Computed values

formula & symmetry & method & formation energy [eV per atom] & experiment \\
\hline
rock salt caesium fluoride & - & MACE-MPA-0 (a learned potential that was trained on PBE), at its own relaxed structure and not DFT's & -2.62 & formation enthalpy -132 kcal/mol (298 K) \\
pyrite-type nickel diselenide & Pa-3 & r2SCAN & -0.33 & formation enthalpy -115.5 kJ/mol (298.15 K, direct reaction calorimetry) \\
wolframite indium orthotantalate & - & HSE06 & -2.45 & - \\
orthorhombic CsTbCdSe3 & Cmcm & rVV10 & -1.36 & - \\